Computed values

Compound	Space group	Method	Formation energy [eV/atom]
Sc2NO	R-3m	HSE06	-2.64
ordered CoS₀.₅Te₀.₅	P4̄m2	PET-OMat-S (machine-learned potential)	-0.19